Computed values

TlInS2 (space group R-3m), electrons by HSE06 with spin–orbit coupling -> 600 K Seebeck coefficient when doped to 1e+18 carriers per cubic centimeter -591 μV K⁻¹, 600 K Seebeck coefficient when doped to 1e+19 carriers per cubic centimeter -394 μV K⁻¹, 600 K Seebeck coefficient when doped to 1e+20 carriers per cubic centimeter -204 μV K⁻¹, 600 K Seebeck coefficient when doped to 1e+21 carriers per cubic centimeter -61 μV K⁻¹
Zn3In2Te6 (space group R3), temp. 600 K by r2SCAN+rVV10 -> upper cut-off frequency enclosing 50% of the integrated spectral thermal conductivity κ(ω) for 100 nm grains 32 1/cm, upper cut-off frequency enclosing 90% of the integrated spectral thermal conductivity κ(ω) for 100 nm grains 58 1/cm